Simulation summary

hydroxylated α-cristobalite SiO2(101) (single silanols, 4.9 OH/nm²), gain peak (mostly the Si-O stretch of O bonded to Mo and Si) in the infrared difference spectrum (after less before, reacting groups only, field normal to the surface, 20 cm-1 line width) of the step O-Mo(NMe2)3* → O-MoH(NMe2)2* + MeN=CH2 (earlier: Mo(NMe2)4 binds at O-H and loses NMe2 as HNMe2), 1.6 nm² supercell
functional: r²SCAN+rVV10
remark: such values missed their lab check in r2SCAN+rVV10; the product may have lower forms
harmonic vibrational frequency: 1032 1/cm